First-principles data

[HSE06] InGaPSb (Cm, no. 8), (010) surface, 6.3-Å-thick slab: computed smallest valence-to-conduction band gap at the same k-point = 1.063 eV
[GGA-PBEsol] BaHOCl (Pnma), (010) surface, 9.5 Å film: computed smallest valence-to-conduction band gap at the same k-point = 4.620 eV